Computed values

formula & case & theory & remark & result \\
\hline
TiN(111) ending in a complete oxygen layer at the would-be nitrogen sites, with every third O atom bonded to H & reaction Ru(tmm)(CO)3 → Ru(tmm)(CO)2* + CO (Ru(tmm)(CO)3 = tricarbonyl(trimethylenemethane)ruthenium) at a full inhibitor layer of 3-hexyne (bound by hexyne + H* → C6H11*; 3.1 per nm²), less one molecule per cell,, surface cell area 1.62 nm², p = 10 Pa & transition-state theory on r2SCAN+rVV10 & not checked against measurements; a spectator ligand has slipped on or left its metal; from a constrained structure, not a true saddle; the true top may be higher; with estimated vibrations & common logarithm of the net per-site reaction rate in s⁻¹ at 150 °C, competition from other reactions ignored -30.9; common logarithm of the net per-site reaction rate in s⁻¹ at 250 °C, competition from other reactions ignored -24.9; common logarithm of the net per-site reaction rate in s⁻¹ at 350 °C, competition from other reactions ignored -20.9 \\
amorphous Al2O3 with 7.2 OH per nm² & reaction Ru(acac)2(CO)2 → Ru(acac)2(CO)* + CO (Ru(acac)2(CO)2 = bis(acetylacetonato)dicarbonylruthenium), 2.22 nm² cell & r2SCAN+rVV10 & not checked against measurements; one patch of a glass that a learned potential made; the slab has a lower form & overall reaction energy, separated reactants to separated products 0.00 eV \\